formula, symmetry, system, functional, remark, isotropic ¹¹B hyperfine coupling a [MHz], axial ¹¹B hyperfine coupling b (A∥ = a + 2b) [MHz]
boron nitride (BN), No. 216, "Nᵢ, charge 0, spin 1/2, about D2 symmetry, nucleus: B with 4 N at 1.55 to 1.56 Å, 6.03 Å from the atom with the most spin, mean of 4 alike", HSE06 hybrid DFT, in a test radical the isotropic part was over 25% off the all-electron value, 1.76, 0.09